amorphous In-Ga-Zn oxide (In:Ga:Zn = 3:1:1), 98 O atoms, defect-free, quenched sample 7 by DFT (r2SCAN) (remark: not checked against measurements; a learned potential made the glass) → initial-state O 1s XPS shift (std. dev. over atoms) 0.34 eV, lowest initial-state O 1s BE shift relative to the site average -0.92 eV, maximum ΔEB(O 1s) (initial-state, relative to the atoms' mean) 0.70 eV